Computed values

According to RPBE, O diffusion along the (10-11)[1-210] symmetric tilt grain boundary in hcp Ti (remark: the same calculation in r2SCAN missed its lab check) has a ΔE for moving the solute from its most stable bulk Ti site to the segregation site (negative = downhill) of -0.04 eV.